We ran DFT (PBE) on orthorhombic TaScB4 (Pmmm) and found that its mean atomic volume is 9.4 Å3/atom.